* amorphous In-Ga-Zn oxide (In:Ga:Zn = 5:1:3), Zn atom (bonded to 4 O; 3.01 Å from the defect) at an O vacancy holding one H (charge +1; as H on metal; the missing O was bonded to 3 In and 1 Zn; nearest metals Zn at 1.9 Å, In at 2.1 Å, In at 2.2 Å, In at 2.8 Å and Zn at 3.0 Å): r²SCAN (remark: not checked against measurements; a learned potential made the glass; without the cell's charged background, about 0.2 eV higher per unit of positive charge; with the core hole its sign may differ) initial-state chemical shift of the Zn 1s binding energy from its mean in the defect-free film 0.21 eV, initial-state chemical shift of the Zn 1s XPS binding energy from the same atom's defect-free value 0.01 eV
* a-InGaZnO (In:Ga:Zn = 1:1:4), Zn atom (bonded to 4 O; 3.56 Å from the defect) at an O vacancy with one H 3.4 Å away (charge -1; as H on metal; the missing O was bonded to 1 Ga and 2 Zn; the metals nearest to the vacant site are Zn at 1.6 Å, Zn at 1.7 Å, Zn at 2.1 Å, Zn at 2.2 Å and Zn at 3.3 Å): r²SCAN (remark: not checked against measurements; a learned potential made the glass; it may ionize in a larger cell; metals trap two of the electrons, and in HSE06 such forms are almost never as stable as charge +1; includes a lasting rearrangement of the glass; without the cell's charged background, about 0.2 eV higher per unit of positive charge; with the core hole its sign may differ) initial-state chemical shift of the Zn 1s binding energy from its mean in the defect-free film 0.16 eV, initial-state chemical shift of the Zn 1s XPS binding energy from the same atom's defect-free value -0.12 eV
* a-InGaZnO (In:Ga:Zn = 2:1:3), Zn atom (bonded to 4 O; 3.46 Å from the defect) at interstitial H (charge +1; as a hydroxyl; nearest metals Zn at 2.2 Å, Zn at 2.4 Å, Zn at 2.4 Å, Zn at 2.5 Å and Zn at 3.2 Å): r²SCAN (remark: not checked against measurements; a learned potential made the glass; includes a lasting rearrangement of the glass; without the cell's charged background, about 0.2 eV higher per unit of positive charge; with the core hole its sign may differ) initial-state chemical shift of the Zn 1s binding energy from its mean in the defect-free film 0.14 eV, initial-state chemical shift of the Zn 1s XPS binding energy from the same atom's defect-free value -0.01 eV
* indium zinc oxide (amorphous, 1 In per 3 Zn), Zn atom (neighbours O at 1.83, 1.85 and 1.88 Å; nearest metal Zn at 2.79 Å; 2.27 Å from the defect) at an O vacancy (charge +2; the missing O was bonded to 2 In and 2 Zn; nearest metals Zn at 2.3 Å, Zn at 2.4 Å, In at 2.5 Å, In at 2.6 Å and Zn at 2.9 Å): r²SCAN (remark: not checked against measurements; a learned potential made the glass; without the cell's charged background, about 0.2 eV higher per unit of positive charge; with the core hole its sign may differ) initial-state chemical shift of the Zn 1s binding energy from its mean in the defect-free film 1.02 eV, initial-state chemical shift of the Zn 1s XPS binding energy from the same atom's defect-free value 1.22 eV
* a-InGaZnO (In:Ga:Zn = 1:3:2), Zn atom (bonded to 4 O; 3.73 Å from the defect) at an O vacancy with one H 3.9 Å away (charge -1; as H on metal; the missing O was bonded to 2 Ga and 1 Zn; the metals nearest to the vacant site are Zn at 1.2 Å, Ga at 1.8 Å, Ga at 2.2 Å, Zn at 3.1 Å and Zn at 3.6 Å): r²SCAN (remark: not checked against measurements; a learned potential made the glass; metals trap two of the electrons, and in HSE06 such forms are almost never as stable as charge +1; includes a lasting rearrangement of the glass; without the cell's charged background, about 0.2 eV higher per unit of positive charge; with the core hole its sign may differ) initial-state chemical shift of the Zn 1s binding energy from its mean in the defect-free film 0.20 eV, initial-state chemical shift of the Zn 1s XPS binding energy from the same atom's defect-free value 0.26 eV
* gallium zinc oxide (amorphous, 2 Ga per 1 Zn), Zn atom (bonded to 4 O and 1 H; to 4 O without the defect; 1.87 Å from the defect) at an O vacancy with one H 2.5 Å away (charge -1; as H on metal; the missing O was bonded to 2 Ga and 2 Zn; the metals nearest to the vacant site are Zn at 1.6 Å, Ga at 2.1 Å, Ga at 2.2 Å, Zn at 2.4 Å and Ga at 3.6 Å): r²SCAN (remark: not checked against measurements; a learned potential made the glass; metals trap two of the electrons; without the cell's charged background, about 0.2 eV higher per unit of positive charge; with the core hole its sign may differ) initial-state chemical shift of the Zn 1s binding energy from its mean in the defect-free film -0.49 eV, initial-state chemical shift of the Zn 1s XPS binding energy from the same atom's defect-free value -0.22 eV
* amorphous Ga-Zn oxide (Ga:Zn = 1:5), Zn atom (bonded to 3 O and 1 H; to 4 O without the defect; 1.70 Å from the defect) at an O vacancy holding one H (charge -1; as H on metal; the missing O was bonded to 4 Zn; nearest metals Zn at 1.6 Å, Zn at 1.8 Å, Zn at 2.1 Å, Zn at 2.3 Å and Zn at 3.1 Å): r²SCAN (remark: not checked against measurements; a learned potential made the glass; it may ionize in a larger cell; metals trap two of the electrons, and in HSE06 such forms are almost never as stable as charge +1; without the cell's charged background, about 0.2 eV higher per unit of positive charge; with the core hole its sign may differ) initial-state chemical shift of the Zn 1s binding energy from its mean in the defect-free film 0.13 eV, initial-state chemical shift of the Zn 1s XPS binding energy from the same atom's defect-free value 0.41 eV
* gallium zinc oxide (amorphous, 1 Ga per 2 Zn), Zn atom (neighbours O at 1.87, 1.88 and 1.99 Å; nearest metal Zn at 2.84 Å; 2.83 Å from the defect) at an O vacancy (charge +2; the missing O was bonded to 2 Ga and 1 Zn; nearest metals Zn at 2.8 Å, Ga at 2.9 Å, Ga at 3.0 Å, Zn at 3.0 Å and Ga at 3.3 Å): r²SCAN (remark: not checked against measurements; a learned potential made the glass; includes a lasting rearrangement of the glass; without the cell's charged background, about 0.2 eV higher per unit of positive charge; with the core hole its sign may differ) initial-state chemical shift of the Zn 1s binding energy from its mean in the defect-free film 0.88 eV, initial-state chemical shift of the Zn 1s XPS binding energy from the same atom's defect-free value 0.75 eV
* a-InGaZnO (In:Ga:Zn = 4:1:1), Zn atom (bonded to 4 O; 3.80 Å from the defect) at an O vacancy with one H 3.2 Å away (charge -1; as H on metal; the missing O was bonded to 2 In, 1 Ga and 1 Zn; the metals nearest to the vacant site are Ga at 1.5 Å, In at 1.9 Å, In at 2.1 Å, Ga at 3.7 Å and In at 3.8 Å): r²SCAN (remark: not checked against measurements; a learned potential made the glass; it may ionize in a larger cell; metals trap two of the electrons, and in HSE06 such forms are almost never as stable as charge +1; includes a lasting rearrangement of the glass; without the cell's charged background, about 0.2 eV higher per unit of positive charge; with the core hole its sign may differ) initial-state chemical shift of the Zn 1s binding energy from its mean in the defect-free film 0.19 eV, initial-state chemical shift of the Zn 1s XPS binding energy from the same atom's defect-free value -0.10 eV
* indium zinc oxide (amorphous, 5 In per 1 Zn), Zn atom (bonded to 4 O; 2.39 Å from the defect) (the higher in shift of 2 such) at interstitial H (charge -1; as a hydroxyl; nearest metals Zn at 2.4 Å, Zn at 2.4 Å, Zn at 2.5 Å, In at 2.5 Å and In at 3.1 Å): r²SCAN (remark: not checked against measurements; a learned potential made the glass; metals trap two of the electrons, and in HSE06 such forms are almost never as stable as charge +1; includes a lasting rearrangement of the glass; without the cell's charged background, about 0.2 eV higher per unit of positive charge; with the core hole its sign may differ) initial-state chemical shift of the Zn 1s binding energy from its mean in the defect-free film 0.03 eV, initial-state chemical shift of the Zn 1s XPS binding energy from the same atom's defect-free value -0.16 eV
* gallium zinc oxide (amorphous, 1 Ga per 1 Zn), Zn atom (bonded to 4 O; 3.42 Å from the defect) at interstitial H (charge -1; as H on metal; nearest metals Ga at 1.5 Å, Zn at 2.8 Å, Zn at 2.9 Å, Ga at 3.1 Å and Ga at 3.2 Å): r²SCAN (remark: not checked against measurements; a learned potential made the glass; usually not the lowest form at this charge; without the cell's charged background, about 0.2 eV higher per unit of positive charge; with the core hole its sign may differ) initial-state chemical shift of the Zn 1s binding energy from its mean in the defect-free film -0.31 eV, initial-state chemical shift of the Zn 1s XPS binding energy from the same atom's defect-free value -0.09 eV
* a-InGaZnO (In:Ga:Zn = 5:1:6), Zn atom (bonded to 4 O; 2.93 Å from the defect) at interstitial H (charge -1; as a hydroxyl; nearest metals In at 2.6 Å, In at 2.6 Å, In at 2.6 Å, Ga at 2.7 Å and Zn at 2.9 Å): r²SCAN (remark: not checked against measurements; a learned potential made the glass; it may ionize in a larger cell; metals trap two of the electrons, and in HSE06 such forms are almost never as stable as charge +1; includes a lasting rearrangement of the glass; without the cell's charged background, about 0.2 eV higher per unit of positive charge; with the core hole its sign may differ) initial-state chemical shift of the Zn 1s binding energy from its mean in the defect-free film 0.31 eV, initial-state chemical shift of the Zn 1s XPS binding energy from the same atom's defect-free value 0.49 eV